Simulation summary

Formula, Case, Theory, Bader effective charge of an individual N atom at a distance of 3.6 Å from the defect center [e], Bader effective charge of an individual Si atom at a distance of 3.8 Å from the defect center [e]
β-Si3N4, "Si-on-N antisite defect paired with an O interstitial defect, charge -3, on the N site with 3 Si at 1.73 to 1.74 Å", r2SCAN, -2.29, 3.07